r2SCAN run on Ba3MnSb2O6 (P-3m1, #164), (10-10)-oriented surface, t_film = 10.0 Å finished: net magnetic moment μ = 0.4 μB per atom
PBEsol run on Tb2Ni2Sn (P4/mbm, #127) finished: net magnetic moment μ = 2.4 μB per atom
HSE06 run on Fe13Co2Ir (P4/mmm, #123) finished: net magnetic moment μ = 2.6 μB per atom
HSE06 run on V2IrTe6 (C2/m), (100) surface, 9.6 Å film finished: net magnetic moment μ = 0.6 μB per atom
HSE06 run on PrIrGe (Pnma, #62) finished: net magnetic moment μ = 0.7 μB per atom
HSE06 run on Co4PdNi (P-6m2), (11-20) surface, 6.3 Å film finished: net magnetic moment μ = 1.5 μB per atom
r2SCAN run on Ba2SrFeO6 (I4/m), (100) surface, 11.8 Å film finished: net magnetic moment μ = 0.4 μB per atom
WC run on TiFePt2 (I4/mmm, #139) finished: net magnetic moment μ = 0.6 μB per atom